DFT (r2SCAN) run on orthorhombic TiCuGe (space group Pnma, no. 62) finished: mean on-site interatomic force constant (IFC) for Ti = 132 N/m, mean on-site interatomic force constant (IFC) for Cu = 120 N/m, mean on-site interatomic force constant (IFC) for Ge = 186 N/m
r2SCAN+rVV10 run on triclinic AgSbP2S6 (space group P-1, no. 2) finished: mean on-site interatomic force constant (IFC) for Ag = 45 N/m, mean on-site interatomic force constant (IFC) for Sb = 90 N/m, mean on-site interatomic force constant (IFC) for P = 365 N/m, mean on-site interatomic force constant (IFC) for S = 147 N/m
r2SCAN+rVV10 run on monoclinic (H3O)2ZrF6 (space group C2/c, no. 15) finished: mean on-site interatomic force constant (IFC) for Zr = 465 N/m, mean on-site interatomic force constant (IFC) for O = 697 N/m, mean on-site interatomic force constant (IFC) for H = 213 N/m, mean on-site interatomic force constant (IFC) for F = 127 N/m
DFT (r2SCAN) run on NbRhSi (space group Pnma) finished: mean on-site interatomic force constant (IFC) for Nb = 196 N/m, mean on-site interatomic force constant (IFC) for Rh = 236 N/m, mean on-site interatomic force constant (IFC) for Si = 224 N/m
r2SCAN+rVV10 run on orthorhombic C8H8Cl2N4Zn (space group Ccce, no. 68) finished: mean on-site interatomic force constant (IFC) for Zn = 104 N/m, mean on-site interatomic force constant (IFC) for C = 825 N/m, mean on-site interatomic force constant (IFC) for N = 643 N/m, mean on-site interatomic force constant (IFC) for H = 233 N/m, mean on-site interatomic force constant (IFC) for Cl = 49 N/m
DFT (r2SCAN) run on tetragonal Sc2P3N7 (space group P-421m, no. 113) finished: mean on-site interatomic force constant (IFC) for Sc = 185 N/m, mean on-site interatomic force constant (IFC) for P = 780 N/m, mean on-site interatomic force constant (IFC) for N = 416 N/m
DFT (r2SCAN) run on Mg4ZrN4 (space group P-1) finished: mean on-site interatomic force constant (IFC) for Mg = 152 N/m, mean on-site interatomic force constant (IFC) for Zr = 437 N/m, mean on-site interatomic force constant (IFC) for N = 214 N/m
r2SCAN+rVV10 run on orthorhombic C7H5CuN3O2 (space group Pnma, no. 62) finished: mean on-site interatomic force constant (IFC) for Cu = 214 N/m, mean on-site interatomic force constant (IFC) for C = 796 N/m, mean on-site interatomic force constant (IFC) for O = 434 N/m, mean on-site interatomic force constant (IFC) for N = 693 N/m, mean on-site interatomic force constant (IFC) for H = 231 N/m
r2SCAN+rVV10 run on Ca2YAgSe4 (space group P2/m) finished: mean on-site interatomic force constant (IFC) for Ag = 15 N/m, mean on-site interatomic force constant (IFC) for Ca = 81 N/m, mean on-site interatomic force constant (IFC) for Y = 108 N/m, mean on-site interatomic force constant (IFC) for Se = 87 N/m
DFT (r2SCAN) run on monoclinic Ga2Ti7O6 (space group C2/m, no. 12) finished: mean on-site interatomic force constant (IFC) for Ga = 152 N/m, mean on-site interatomic force constant (IFC) for Ti = 220 N/m, mean on-site interatomic force constant (IFC) for O = 201 N/m
r2SCAN+rVV10 run on hexagonal W3MoS8 (space group P-6m2, no. 187) finished: mean on-site interatomic force constant (IFC) for W = 447 N/m, mean on-site interatomic force constant (IFC) for Mo = 423 N/m, mean on-site interatomic force constant (IFC) for S = 224 N/m
r2SCAN+U run on orthorhombic NiB4O7 (space group Cmcm, no. 63) finished: mean on-site interatomic force constant (IFC) for Ni = 229 N/m, mean on-site interatomic force constant (IFC) for B = 500 N/m, mean on-site interatomic force constant (IFC) for O = 433 N/m